{"compound": "orthorhombic TaV5W6", "space_group": "Immm", "method": "SevenNet-l3i5 (machine-learned potential)", "G_VRH [GPa]": 62.46, "VRH-averaged elastic modulus E [GPa]": 173.7, "Poisson's ratio (Hill)": 0.391, "vL (polycrystal) [km/s]": 4.962, "polycrystalline shear wave velocity [km/s]": 2.102, "θD^el [K]": 286.5}